DFT results

crystal & symmetry & system & functional & remark & substitution energy [eV] \\
\hline
ordered HfS0.6SeTe0.4 & #156 & Br_Se (site 2 of 5), 1 in 15 & r²SCAN+SOC & doubtful: it includes the strain energy of another functional's geometry & 0.20 \\